First-principles data

the aqueous conversion of [Co(C2H2N3)(H2O)5]⁺ (octahedral, quartet, ligand bound by 1 ring N) to [Co(C2H2N3)(H2O)4]⁺ (trigonal bipyramidal, quartet, ligand bound by 1 ring N) (balanced by liquid water; ligand, in any protonation state: 1,2,4-triazole) was studied in LC-ωPBE-D3(BJ)/SMD//B3LYP-D4 with no outer waters (remark: not checked against measurements), where its standard Gibbs energy change (ΔG°, 25 °C) equals 7.8 kJ mol⁻¹.
Within HSE06-D3//r²SCAN+rVV10, SiH2(NMe2)2 adsorbed on bare monoclinic ZrO2(-111) (molecularly adsorbed at 0.75 per nm²) (remark: not checked against measurements) is found to have an adsorption energy, defined as E(adsorbate/surface) − E(surface) − E(free adsorbate) of -2.48 eV.
Within ωB97X-D3(BJ), the product complex of the gas-phase silylation SnCl2 + SiH4 → Sn(SiH3)Cl + HCl (singlet) is found to have a distance between the H and Cl atoms that become bonded in the reaction of 1.29 Å and a Mayer bond order for the hydrogen–chlorine bond established in the course of the reaction of 0.92.
N on O's site in tetragonal BaTiO3 (P4mm) (on the 2c site with 2 Ti neighbours at a mean 1.99 Å) was studied in r²SCAN with HSE06 band edges (remark: the perfect host is probably unstable at 0 K; this method missed its lab check on levels), where its zero-phonon line for electron capture in charge state 0 equals 1.82 eV, its reorganization energy for electron capture by the q = 0 defect equals 1.03 eV, its mean phonon energy Eph for capture of an electron by the 0 charge state equals 59 meV, its Huang–Rhys factor S (lower bound, electron capture, q = 0) equals 17.6, its classical ΔEb for nonradiative electron capture at charge 0 equals 0.15 eV and its photoluminescence linewidth at 300 K for recombination of a conduction-band electron with the defect in charge state 0 equals 0.64 eV.